When Zn₆Ir₃Mg₂ (C2/m, #12) is calculated with r²SCAN, the density of states within about 0.4 eV of the Fermi level is 0.365 states/eV per atom.
When Rh₄MgSr₂Ge₃ (C222, #21) is calculated with SG4, the density of states within about 0.4 eV of the Fermi level is 0.437 states/eV per atom.
When a neutral C vacancy (site 1 of 2) in Hf8C3N3 (P-1) (28-atom cell) is calculated with r²SCAN+SOC, the density of states within about 0.4 eV of the Fermi level is 0.436 states/eV per atom.
When Pd₃Pt₄Mn (C2/m, #12) is calculated with GGA-PBEsol, the density of states within about 0.4 eV of the Fermi level is 1.182 states/eV per atom, the spin polarisation near the Fermi level is 18.21 % and the largest spin moment on one atom is 3.683 μB.